{"compound": "*IrCl(CO)3 → *Ir(CO)3 + *Cl on Ir(111) predosed with boron to 21.3 atoms nm⁻²", "system": "1.03 nm² cell", "method": "rev-vdW-DF2", "remark": "this method missed its lab check on clean surfaces' barriers; the surface itself rearranges; the layer rearranges into a higher form than its reference, and a lower one may exist; the search may have missed a lower arrangement of the layer; no saddle, as the path falls straight to the products", "energy of the proposed path's top relative to the gas-phase reactant [eV]": -2.38}
{"compound": "surface reaction SiH3N(CH3)2_ad → SiH2N(CH3)2_ad + H_ad on Si-terminated CoSi2(111) in the presence of 5.4 coadsorbed Co per nm²", "system": "1.12 nm² cell", "method": "RPBE//rev-vdW-DF2", "remark": "no saddle was found on the path", "energy of the proposed path's top relative to the gas-phase reactant [eV]": -1.69}
{"compound": "reaction AlH3(N(CH3)3)* → AlH2(N(CH3)3)* + H* on Al-terminated Al3Ta(110) precovered with 17.9 Ta per nm²", "system": "1.4 nm² cell", "method": "RPBE//rev-vdW-DF2", "remark": "no saddle, as the path falls straight to the products", "energy of the proposed path's top relative to the gas-phase reactant [eV]": -3.08}
{"compound": "Co(CO)3(NO)* ⟶ Co(CO)2(NO)* + CO* on Co/Si-terminated CoSi(100) with an H areal density of 12.8 atoms per nm²", "system": "1.17 nm² cell", "method": "RPBE//rev-vdW-DF2", "remark": "the layer rearranges into a higher form than its reference, and a lower one may exist; the barrier may be far too high, as the top wasn't joined to the reactant; no saddle, as the path falls straight to the products", "energy of the proposed path's top relative to the gas-phase reactant [eV]": 1.53}
{"compound": "reaction TiCpCl3* → TiCpCl2* + Cl* on Si-terminated C54-TiSi2(111) precovered with 8.8 Cl per nm²", "system": "1.36 nm² cell", "method": "r2SCAN+rVV10//rev-vdW-DF2", "remark": "the same calculation in rev-vdW-DF2 missed its lab check on clean surfaces' barriers; the layer has a lower arrangement that the search missed; the surface itself rearranges; counts from the reactant's rearranged layer; the top may be too high, as its layer is in a higher form than the reactant's; the search may have missed a lower arrangement of the layer; may include a further rebuilding of the surface; no saddle, and the path may rise further", "energy of the proposed path's top relative to the gas-phase reactant [eV]": 1.52}
{"compound": "the reaction RhH(CO)4* → RhH(CO)3* + CO* on Rh(111) precovered with 7.9 O per nm²", "system": "1.01 nm² cell", "method": "r2SCAN+rVV10//rev-vdW-DF2", "remark": "the same calculation in rev-vdW-DF2 missed its lab check on clean surfaces' barriers; the layer rearranges into a higher form than its reference, and a lower one may exist; the search may have missed a lower arrangement of the layer; no saddle, and the path may rise further; the slab's lower magnetic state isn't used", "energy of the proposed path's top relative to the gas-phase reactant [eV]": -2.03}
{"compound": "reaction AlCl3* → AlCl2* + Cl* on Al-terminated γ-TiAl(110) precovered with 19.0 Ti per nm²", "system": "1.37 nm² cell", "method": "r2SCAN+rVV10//rev-vdW-DF2", "remark": "the same calculation in rev-vdW-DF2 missed its lab check on clean surfaces' barriers; the energy of spin polarization is rev-vdW-DF2's; no saddle, as the path falls straight to the products; the slab's lower magnetic state isn't used; a reactant or product has no intact minimum; further bonds break past the saddle", "energy of the proposed path's top relative to the gas-phase reactant [eV]": -5.20}
{"compound": "decomposition of Al(CH3)2Cl* to Al(CH3)2* + Cl* on Al/Co-terminated CoAl(110) preloaded with 6.6 Cl/nm²", "system": "0.91 nm² cell", "method": "optB88-vdW//rev-vdW-DF2", "remark": "the same calculation in rev-vdW-DF2 missed its lab check on clean surfaces' barriers; the program warned about an electronic state; the layer rearranges into a higher form than its reference, and a lower one may exist; any barrier to entering the layer is left out; no saddle, and the path may rise further", "energy of the proposed path's top relative to the gas-phase reactant [eV]": 0.12}
{"compound": "surface reaction Si2H6_ad → SiH3SiH2_ad + H_ad on Si-terminated NbSi2(10-12) in the presence of 5.2 coadsorbed I per nm²", "system": "1.53 nm² cell", "method": "optB88-vdW//rev-vdW-DF2", "remark": "the same calculation in rev-vdW-DF2 missed its lab check on clean surfaces' barriers; the layer rearranges into a higher form than its reference, and a lower one may exist; any barrier to entering the layer is left out; no saddle, as the path falls straight to the products", "energy of the proposed path's top relative to the gas-phase reactant [eV]": -0.44}
{"compound": "the reaction MoCp2Cl2* → MoCpCl2* + (Cp)* on Mo(110) precovered with 5.7 CH3 per nm²", "system": "1.75 nm² cell", "method": "optB88-vdW//rev-vdW-DF2", "remark": "the same calculation in rev-vdW-DF2 missed its lab check on clean surfaces' barriers; any barrier to entering the layer is left out; no saddle, and the path may rise further", "energy of the proposed path's top relative to the gas-phase reactant [eV]": -0.60}
{"compound": "elementary step Zn(C2H5)2* + * → Zn(C2H5)* + C2H5* on Ni(111)", "method": "RPBE//rev-vdW-DF2", "remark": "it probably has a faster way to split; no saddle, as the path falls straight to the products", "energy of the proposed path's top relative to the gas-phase reactant [eV]": 0.40}
{"compound": "splitting of adsorbed O2 into 2 adsorbed oxygen atoms on the ruthenium (0001) surface carrying 5.9 CO species per square nanometer", "system": "1.02 nm² cell", "method": "rev-vdW-DF2", "remark": "this method missed its lab check on clean surfaces' barriers; any barrier to entering the layer is left out; no saddle, as the path falls straight to the products", "energy of the proposed path's top relative to the gas-phase reactant [eV]": -2.18}